MnSn2TaO8 (Cmmm) by r2SCAN+U -> sizes of spin moments (with spin-orbit coupling, Mn) 3.38 μB
NiRuSb4 (P2/m) by r²SCAN -> volume 21.4 Å³/atom
RbBiCu2F8 (I422) by r2SCAN+U -> field gradient Vzz (Rb) 5.73 ×10²¹ V/m², field gradient's asymmetry (Rb) 0.00, quadrupole coupling size (Rb) 18.5 MHz, highest NQR line (Rb) 9.24 MHz, field gradient Vzz (Bi) 2.69 ×10²¹ V/m², field gradient's asymmetry (Bi) 0.00
Dy3Ni7B2 (P6_3/mmc) by r²SCAN -> mean Bader charge (Dy) 1.40 e, mean Bader charge (Ni) -0.50 e, mean Bader charge (B) -0.35 e
K4RaH6 (Cmcm) by r²SCAN -> electron mass (along b) 0.41 m_e, electron mass (along a) 0.60 m_e, electron mass (along c) 1.3 m_e
MnGeO (Imm2) by r²SCAN -> elastic constant (C44) 37.9 GPa, elastic constant (C55) 13.3 GPa, elastic constant (C66) 60.1 GPa
Ca2Sc2Si2O (I4/mmm) by r²SCAN -> interband ε2 (0.5 eV) 11, interband ε2 (0.75 eV) 14, interband ε2 (1 eV) 12, interband ε2 (1.25 eV) 12, interband ε2 (1.5 eV) 13, interband ε2 (2 eV) 11
Y4Pt2Ga5 (P2/m) by r²SCAN -> states at Fermi level with spin-orbit coupling 0.51 per eV per atom
La6RuZn2 (Amm2) by r²SCAN -> permittivity at 633 nm (ε1) -9.7, permittivity at 633 nm (ε2) 20
BaVO(H2PO4)(PO4)·H2O (P21/c) by r2SCAN+U -> formation energy -2.24 eV/atom
ZrNi2Ga2 (P4/nmm) by r²SCAN -> wavelength (dip in reflectance) 450 nm, reflectance (dip in reflectance) 40 %
GaUCl5 (C2/c) by HSE -> sizes of the largest moments within atomic spheres (U) 1.86 μB